tetragonal HfRuNiSi2 (space group I-4m2); r2SCAN; lowest optical phonon at the zone centre (negative if imaginary) 114.0 cm⁻¹
monoclinic In3GaAlP5 (space group Cm); r2SCAN; mean electronic relative permittivity 9.089; long-wavelength refractive index (mean over directions) 3.015
trigonal RuNiCu (space group P3m1); PBEsol+SOC; density of states within about 0.2 eV of the Fermi level 1.121 states/eV per atom
Sc3InAlN5 (space group Imm2); HSE06; lowest optical phonon at the zone centre (negative if imaginary) -134.0 cm⁻¹